First-principles data

r2SCAN meta-GGA predicts that AgZnBi intermetallic (C2/m, monoclinic) (biaxially strained by +1.2% in the (010) plane) has a cell volume per atom of 23.1 A^3/atom.
HSE06 hybrid DFT predicts that Nb4Al3Mo2 intermetallic (P-3m1, trigonal) has a cell volume per atom of 16.4 A^3/atom.
MEAM (force field) predicts that Pt7Ni4 intermetallic (P-1, triclinic) (biaxially strained by -1% in the (010) plane) has a cell volume per atom of 13.5 A^3/atom.
r2SCAN meta-GGA gives TiNb5Ge3 (titanium niobium germanide) (R3, rhombohedral) a cell volume per atom of 18.2 A^3/atom.